DFT results

DFT-LDA run on perovskite SrTiO3 with 1 Ba for Sr in 4 formula units, stress-free, space group Pmm2, pseudocubic axes a ≤ b ≤ c (remark: the same calculation in PBEsol on the r2SCAN+rVV10 structure missed its lab check; a lower form of the perovskite cell exists; its symmetry isn't settled) finished: optical permittivity along a = 6.41, optical permittivity along b = 6.31, optical permittivity along c = 6.31
RPBE run on single Ta adatom at a densely packed step edge of W(110) (remark: the same calculation in r2SCAN+rVV10 missed its lab check on metal adatoms) finished: adsorption energy at the step's foot, from the free atom (negative if bound) = -7.455 eV
PBE0-D3(BJ) run on the gas-phase reaction Zn(iBu)Cl → ZnHCl + Me2C=CH2 (remark: not checked against measurements) finished: activation enthalpy at 298 K (one step) = 193.1 kJ/mol, activation entropy at 298 K and 1 bar (one step) = -9 J/(mol K)
ωB97M-V//ωB97X-D3(BJ) run on splitting of a free ZrH4 molecule into neutral ZrH3 and H fragments (remark: not checked against measurements) finished: bond dissociation energy at 0 K = 3.07 eV
r2SCAN meta-GGA run on P substituting for Co at the coincidence interface of Si-terminated CoSi2(111) with Ru(0001), substituting on the most compressed Co site, one solute atom per 0.86 nm², matched at 7:13 surface cells, rotated by 5.2°, Ru strained by 2% and 2% (remark: not checked against measurements; an idealized interface, with no sites tried inside the Ru) finished: segregation energy from a substitutional site in bulk CoSi2 (negative if bound) = 0.10 eV
GGA-PBEsol run on Rh adatom on the B20 RhSi(111) slab terminated by a layer of Si atoms, unreconstructed, termination with the lowest surface energy (remark: the same calculation in r2SCAN missed its lab check on pure metals' adatoms; this ideal face wouldn't be stable in equilibrium) finished: migration barrier = 2.22 eV
DFT-LDA run on wurtzite AlN doped with 8.33% La on the cation sites, film orientation (0001), +1% biaxial strain, Al44La4N48 simulation cell, one quasi-random structure (remark: the same calculation in r2SCAN+rVV10 missed its lab check) finished: electromechanical coupling kt² = 9.9 %
r²SCAN+rVV10 on rescaled rev-vdW-DF2 geometries run on Ga in place of one Al atom 2.1 Å below the Al/Co-terminated CoAl(110) surface (remark: the same calculation in rev-vdW-DF2 missed its lab check on pure metals; the slab may have a lower magnetic state; run without spin, though it may be magnetic) finished: substitution energy (Ga taken from gaseous GaH3 minus 3/2 H2, Al returned to solid Al) = -0.93 eV, segregation energy (from the like site 4.1 Å deep, negative if this site is favored) = -0.05 eV
DFT-LDA run on polar orthorhombic (Pca21) ZrO2 with Ni on 6.25% of the cation sites and compensating vacancies on 3.12% of the O sites, no applied stress, Zr30Ni2O62 quasirandom supercell (one configuration), homogeneous reversal via polar-spacer layer interchange (remark: not checked against measurements) finished: switching barrier = 26.5 meV per formula unit, energy of the reversed state relative to the start, with the dopants left in place = 23.0 meV per formula unit, spontaneous polarization (half the charge switched along c) = 43.9 μC/cm²
r²SCAN+rVV10 run on fluorinated bixbyite In2O3(111), with 3.4 F per nm², top In atom (originally bonded to 3 O and 3 F) carrying 2 HCOO (the surface has 2 F fewer), 1.78 nm² cell (remark: a state may be metastable) finished: Bader charge of the In atom = 1.98 e, total Bader charge of the ligands = -1.40 e, outward displacement of the In atom = -0.06 Å, length of the In atom's shortest bond to the surface = 2.09 Å, number of the In atom's remaining bonds to the surface = 4
GGA-PBEsol run on wurtzite-structure AlN with an overall cation-site In fraction of 8.33% and the dopants placed only in every other basal plane, Al44In4N48 supercell, cell shape and volume relaxed to zero stress (remark: the same calculation in r2SCAN+rVV10 missed its lab check) finished: electromechanical coupling kt² = 6.6 %
PBE0-D3(BJ) run on gaseous [SiF2]2 finished: dipole moment = 0.00 D, HOMO energy = -7.33 eV, calculated HOMO-LUMO gap = 3.90 eV, zero-point energy = 29.9 kJ/mol, standard entropy at 298 K = 366 J/(mol K), harmonic wavenumber of the strongest infrared band = 833 cm-1
PBE0-D3(BJ) on r²SCAN+rVV10 geometries run on amorphous SiO2 of low density, one HF molecule, at one cell's lowest site, centred 2.65 Å from the nearest atom of the undisturbed glass, closest contact H to O 1.71 Å (remark: not checked against measurements; the glass is a bond-switching model) finished: solution energy (from the free gas, negative if bound) = -0.39 eV
RPBE run on substitutional Mo on the Ni site at the Σ3 (111)[1-10] symmetric tilt grain boundary of CsCl-type NiAl, 0.57 nm² per solute atom (remark: not checked against measurements) finished: Rice-Wang change in the work of separation per solute atom (negative if embrittling) (solute at its most stable site on either fracture surface) = 0.09 eV
HSE06 hybrid DFT run on trigonal YOF, C_F (remark: the host's gap may be too narrow) finished: transition level above valence band (-2/-3) = 4.93 eV, transition level below conduction band (-2/-3) = 1.70 eV
r²SCAN on r²SCAN+rVV10 geometries run on clean (0001) surface of cobalt, reacted Si2H6 (split into H4Si2 (on Co) and 2 × H (on Co)), at a coverage of 1.19/nm² (remark: other products may be lower) finished: work function with the adsorbate = 4.56 eV
transition-state theory on r²SCAN+rVV10 run on adsorbate-free Si(001)-(2×1), reaction Si2H6(g) → Si2H5* + H* (dissociative adsorption; Si2H5 goes to the Ge atom and H to the Si atom) at the two atoms of one dimer (bare Si and bare Ge), in-plane supercell area 2.36 nm² (remark: this method missed its lab check on barriers) finished: log10 of the rate of crossing the barrier in s⁻¹ (from the gas at 1 Torr, per free site, 400 °C) = 3.5, log10 of the rate of crossing the barrier in s⁻¹ (from the gas at 1 Torr, per free site, 600 °C) = 3.0, log10 of the rate of crossing the barrier in s⁻¹ (from the gas at 1 Torr, per free site, 800 °C) = 2.7, log10 of the rate of crossing the barrier in s⁻¹ (from the gas at 1 Torr, per free site, 1000 °C) = 2.6, log10 of the rate constant of crossing the barrier in s⁻¹ (from the adsorbed state, 400 °C) = 9.6, log10 of the rate constant of crossing the barrier in s⁻¹ (from the adsorbed state, 600 °C) = 10.1
harmonic transition-state theory on rev-vdW-DF2 run on surface reaction CN(a) → C(a) + N(a) on the Ir(111) facet (remark: this method missed its lab check on barriers) finished: log10 of the forward rate constant in s⁻¹ (200 °C) = -3.1, log10 of the forward rate constant in s⁻¹ (300 °C) = -0.4, log10 of the forward rate constant in s⁻¹ (400 °C) = 1.5, log10 of the backward rate constant in s⁻¹ (300 °C, per site at unit coverages) = -4.0
PBEsol + Kubo-Greenwood run on Al3Sc [No. 221], disorder due to antisite defects, degree of long-range order η = 0.00, 1 for perfect order, 0 for a random alloy, no lattice vibrations, isotropic average (remark: not checked against measurements; the lattice partly rebuilt itself on relaxing; a cell changed shape, which a film might not allow) finished: residual resistivity = 98.1 μΩ cm
B3LYP-D4/C-PCM run on second intermediate state on the reaction path for Ge–O bond rupture by HF in water-solvated GeCl3-OGeH3 (cluster model for GeO2), 3 further explicit waters, etchant at 1 mol/L, associative path; at this point: adduct finished: Ge-O distance (bond to the leaving group) = 1.967 Å, Ge-F distance (new bond) = 1.830 Å, angle between the new bond and the bond to the leaving group = 84 degrees
r2SCAN meta-GGA run on 4H-SiC [P63mc], Al on Si's site next to interstitial H, in its lowest form at each charge (remark: the pair may not be bound; not checked against measurements) finished: relaxation volume (charge -2, Fermi level at the valence band top) = 6.6 Å³, relaxation volume (charge -2, Fermi level at the conduction band bottom) = 5.9 Å³, slope of the formation energy with tensile biaxial strain in the (001) plane (charge -2, Fermi level at the valence band top) = -84 meV/%, slope of the formation energy with tensile strain under uniaxial stress along [100] (charge -2, Fermi level at the valence band top, minimum over orientations) = -39 meV/%, slope of the formation energy with tensile strain under uniaxial stress along [100] (charge -2, Fermi level at the valence band top, maximum over orientations) = -31 meV/%
r²SCAN+rVV10 run on Br2 on clean Mo(110), coverage 0.89 per nm², reacted: split into 2 × Br (on Mo), 1 Br-Br bond opened finished: net Bader charge on the adsorbate's original atoms = -1.11 e, work function change on adsorption = -0.21 eV
LC-ωPBE-D3(BJ)/SMD//B3LYP-D4 run on Si-Si bond scission (Si cluster model: SiH(SiH3)2-SiH3, etchant: HF + H3O⁺, solvent: water), 3 more waters included explicitly, 1 mol dm⁻³ etchant with its components already associated, proceeds associatively (remark: this method missed its lab check) finished: Gibbs energy of the reactant complex relative to the separated reactants (25 °C) = 30.1 kJ/mol, Gibbs energy of the first transition state relative to the separated reactants (Si-F forms and 4 H transfers, 25 °C) = 143.5 kJ/mol, Gibbs energy of the intermediate relative to the separated reactants (adduct, 25 °C) = 148.5 kJ/mol, Gibbs energy of the second transition state relative to the separated reactants (Si-Si breaks and H transfer, 25 °C) = 162.4 kJ/mol, Gibbs energy of the product complex relative to the separated reactants (25 °C) = -16.7 kJ/mol
RPBE//rev-vdW-DF2 run on WAl5 [P6322], (10-11) surface, outer planes as cut: Al/W/Al/W at depths of 0.0/0.3/0.6/0.9 Å (remark: not checked against measurements) finished: surface energy (at mid-range chemical potentials) = 2.2 J/m2